Simulation summary

formula & space group & case & theory & remark & result \\
\hline
Hf$_2$Ni$_2$Sn & P4/mbm & structure optimized with r2SCAN & PBEsol + Boltzmann transport with a constant mean free path & the same calculation in r2SCAN missed its lab check; so anisotropic that a polycrystal's value can lie far from the mean & ordinary weak-field Hall coefficient at 295 K (negative if electron-like) (field along a) 0.278 ×10⁻¹⁰ m³/C; ordinary weak-field Hall coefficient at 295 K (negative if electron-like) (field along c) 8.12 ×10⁻¹⁰ m³/C; ordinary weak-field Hall coefficient at 295 K (negative if electron-like) (averaged over directions) 2.89 ×10⁻¹⁰ m³/C \\
reduced-density amorphous InGaZnO$_4$ (ρ = 5.53 g cm⁻³) & - & O atom (bonded to 1 In and 3 Zn; 3.17 Å from the defect) at an O vacancy holding one H (charge +1; as H on metal; the missing O was bonded to 1 Ga and 2 Zn; nearest metals Ga at 1.7 Å, Zn at 1.8 Å, Zn at 2.4 Å, Zn at 3.3 Å and Zn at 3.4 Å) & LAK on r2SCAN geometries & such values missed their lab check; a learned potential made the glass & quadrupole coupling C_Q of ¹⁷O 2.72 MHz \\
one Zr-for-Si substitution 1.5 Å deep in CoSi$_2$(111) with Si termination & - & - & r2SCAN+rVV10 on rescaled rev-vdW-DF2 geometries & the same calculation in rev-vdW-DF2 missed its lab check on pure metals; the thin clean slab is slightly more stable with its upper planes slid & substitution energy (Zr taken from solid Zr, Si returned to solid Si) 0.64 eV; segregation energy (from the like site 6.1 Å deep, negative if this site is favored) -0.11 eV \\
aqueous-phase ligand substitution step [Ni(H$_2$O)$_6$]²⁺ + CH$_4$N$_2$S ⇄ [Ni(CH$_4$N$_2$S)(H$_2$O)$_5$]²⁺ + H$_2$O & - & ligand, in any protonation state: thiourea & LC-ωPBE-D3(BJ)/SMD//B3LYP-D4 with no outer waters & the same calculation in ωB97M-V/SMD missed its lab check; the method's mean absolute error on like measurements is 8.8 log units & log10 of the binding constant at 25 °C 2.5 \\
the reaction C2H6* → 2 CH3* on Si/Ti-terminated C54-TiSi2(131) (axes a < b < c) & - & - & optB88-vdW//rev-vdW-DF2 & not checked against measurements & reaction energy (each species adsorbed separately) 0.13 eV \\
F/Si(100)-(2×1) with F-Si-Si-F dimers & - & etch step (*O)2(*SiF)SiF + HF(g) → (*O)2SiF2 + *SiHF (HF breaking the Si-Si dimer bond; O inserted in two of its back bonds), periodic slab with a lateral area of 1.18 nm² & transition-state theory on r2SCAN+rVV10 & this method missed its lab check on barriers & log10 of the rate of crossing the barrier in s⁻¹ (from the gas at 1 Torr, per free site, 25 °C) -16.9; log10 of the rate of crossing the barrier in s⁻¹ (from the gas at 1 Torr, per free site, 250 °C) -8.4; log10 of the rate of crossing the barrier in s⁻¹ (from the gas at 1 Torr, per free site, 600 °C) -3.8; log10 of the rate constant of crossing the barrier in s⁻¹ (from the adsorbed state, 25 °C) -12.4; log10 of the rate constant of crossing the barrier in s⁻¹ (from the adsorbed state, 250 °C) -1.8; log10 of the rate constant of crossing the barrier in s⁻¹ (from the adsorbed state, 600 °C) 3.9 \\
Ni–Ag pair (neutral atoms, isolated) & - & different orbitals for different spins, lowest state found & scalar-relativistic Hartree-Fock & unlike r2SCAN's & net number of unpaired spins (2 Å apart) 3; net number of unpaired spins (2.2 Å apart) 3 \\
cubic diamond (C) & - & iron at an interstitial site, q = +1, 1 unpaired spin, defect density 1e20 cm⁻³, without phonon-carrier scattering & HSE06 (partly with r2SCAN force constants) + T-matrix and Boltzmann transport & the same calculation in r2SCAN missed its lab check on dopants that give free carriers; leaves out scattering by the defect's spin or reorientation; from a small supercell, whose images affect the defect strongly & reduction of the lattice thermal conductivity at 300 K 85 %; added thermal resistivity at 300 K 2.2 m K/kW \\
gas-phase reaction Al(C2H5)2(dmap) → Al(CH3NCH2CH(CH3)O)(C2H5)2 + CH3 & - & dmap: 1-dimethylamino-2-propoxide & a collision-limit estimate on ωB97M(2)//PBE0-D3(BJ) with Lindemann falloff & not checked against measurements & log10 of an upper bound on the rate constant in s⁻¹ (300 °C, in 100 Pa of N2) -10.4 \\
surface product of Ru(tmm)(CO)$_3$ + O-H* → O-Ru(CO)$_3$(tmm·H)* on a-SiO$_2$ with 4.1 OH sites per square nanometer & - & H2 adsorbed, lateral cell area: 1.45 nm² & optB88-vdW//r2SCAN+rVV10 & not checked against measurements; one patch of a glass that a learned potential made; the slab has a lower form & molecular adsorption energy (negative if bound) -0.13 eV \\
orthorhombic Pca2_1 ZrO$_2$ with Gd and Sc on 3.12% and 3.12% of the cation sites and compensating V_O on 1.56% of the O sites & - & 0 GPa, one Zr$_{30}$GdScO$_{63}$ quasirandom supercell, spatially uniform +P to −P switching, cross-plane oxygen motion through Pbcm & r2SCAN+rVV10 & - & mean travel of the anions relative to the cations 0.713 Å; effective charge of an anion over its travel -2.01 e \\
Cl solute at the bcc Mo Σ5 (001) twist grain boundary & - & solute at the Mo site with the most free volume, 1 atom per 0.99 nm² & r²SCAN & this method missed its lab check & segregation energy from a substitutional site in bulk Mo (negative if bound) -1.41 eV \\
Na–Au pair (neutral atoms, isolated) & - & lowest-energy state found, classical scattering from the repulsive branch, as a function of c.m. collision energy & scalar-relativistic r2SCAN & not checked against measurements & momentum-transfer cross section (at 100 eV) 3.78 Å²; momentum-transfer cross section (at 300 eV) 2.28 Å²; momentum-transfer cross section (at 1000 eV) 1.17 Å²; momentum-transfer cross section (at 3000 eV) 0.584 Å² \\
RP Ca$_3$Hf$_2$O$_7$ & - & (001) film at 0% biaxial strain, space group Cmc21, the ideal Ruddlesden-Popper cell's axes a ≤ b & DFT-LDA & the same calculation in PBEsol on the r2SCAN+rVV10 structure missed its lab check & optical permittivity along a 4.26; optical permittivity along b 4.26; optical permittivity along c 4.17 \\
amorphous Al$_2$O$_3$ with 7.2 OH groups/nm² & - & surface O atom (bonded to H and 2 Al; donating an H bond to Cl; 2.4 Å below the adsorbate-free surface's top heavy atom) beside intact adsorbed Si(nPr)Cl3, at a coverage of 0.90/nm² & HSE06 ΔSCF on r2SCAN+rVV10 geometries & its lab check passed, but had no case like this; one small patch, and a learned potential made the glass; the surface is metastable, as it has a lower form; at best metastable, as a reacted form is lower; a bond of the surface opens & core-level O 1s binding energy (from the vacuum level of the adsorbate-free surface, calibrated to one measured line) 538.22 eV; core-level O 1s binding-energy shift (relative to the substrate's own line) 2.23 eV \\
gaseous Pd(CO)2 & - & name: dicarbonylpalladium & binary-encounter-Bethe (BEB) theory on Hartree-Fock orbitals with an ωB97M-V threshold & not checked against measurements; Hartree-Fock's electronic state may differ from DFT's & total electron-impact ionization cross section at 70 eV 10.5 Å²; total electron-impact ionization cross section at 100 eV 10.7 Å²; total electron-impact ionization cross section at 200 eV 9.23 Å²; total electron-impact ionization cross section at 500 eV 5.80 Å²; total electron-impact ionization cross section at 1000 eV 3.62 Å² \\